Computed values

PET-MAD-S 1.6 (machine-learned potential) predicts that ordered MgS0.5Se0.25Te0.25 [#121] has an elastic constant C44 of 26.81 GPa, a Poisson's ratio (Hill average) of 0.329, a longitudinal speed of sound in a polycrystal of 5.017 km/s, a transverse speed of sound in a polycrystal of 2.531 km/s and an elastic Debye temperature of 284.9 K.
r2SCAN meta-GGA gives intermetallic NbV4Co5 [#123] (on the lattice of NbV4Rh5) a density of states within about 0.2 eV of the Fermi level of 1.350 states/eV per atom.
r2SCAN+D3(BJ) gives VPt3Se6Te2 [P3m1] (-1% uniaxial strain along [11-20]) (remark: doubtful: the cells may differ in a second way, such as a distortion that only some of them made, so their differences needn't come from the stated change) a density of states within about 0.4 eV of the Fermi level of 0.338 states/eV per atom.
HLE17 gives TaCoGe (tantalum cobalt germanide) [#215] a calculated band gap of 0.00 eV.
SevenNet-l3i5 (machine-learned potential) gives ordered Ba1.5Ca0.5HfO4 [#164] an energy of formation of -3.05 eV per atom.
PET-MAD-S 1.6 (machine-learned potential) predicts that intermetallic CaYPd2Sn2 [#164] has an elastic constant C44 of 31.27 GPa, a Poisson's ratio (Hill average) of 0.259, a longitudinal speed of sound in a polycrystal of 3.864 km/s, a transverse speed of sound in a polycrystal of 2.203 km/s and an elastic Debye temperature of 257.9 K.
r2SCAN meta-GGA predicts that BiF3 (bismuth fluoride) [#194] (at 7.5 GPa) has an onset of strong absorption (10 per μm) of 6.101 eV, a reflectance at 589 nm of 10.15 %, a refractive index at 589 nm of 1.935, an extinction coefficient at 589 nm of 0.000, a refractive index at 193 nm of 3.037 and an extinction coefficient at 193 nm of 0.892. In the lab, BiF3 (cubic, Fm-3m) at ambient pressure shows a refractive index of 1.74 (at 589 nm).
AM05 predicts that CsK2I3 (cesium potassium iodide) [#164] has a bulk modulus of 9 GPa.
DFT (PBEsol) gives intermetallic NiAu [#166] a net moment of 0.20 μB per atom.
DFT (PBEsol) gives CsSbTe2 [#160] (remark: doubtful) a mean electronic relative permittivity of 13.01 and a long-wavelength refractive index (mean over directions) of 3.607.
DFT-LDA predicts that GaBPAs [#160] has a hole mass (harmonic mean over directions) of 0.220 m_e.
HSE12 predicts that AuCuFe2O4 (gold copper iron oxide) [#187] has a calculated band gap of 1.45 eV.
MACE-MPA-0 (machine-learned potential) predicts that ZrIr6Al [P4/mmm] has a lowest optical phonon at the zone centre (negative if imaginary) of 78.11 cm⁻¹.
r2SCAN meta-GGA predicts that TiCoGe (titanium cobalt germanide) [#194] has a volume of 13.2 Å³ per atom.
SCAN gives Si3Sb4 [P-43m] a calculated band gap of 0.00 eV.
HSE12s predicts that ordered Sr2Zn0.5Cd0.5Ge2OS6 [#81] has a mean electron mass of 0.28 electron masses.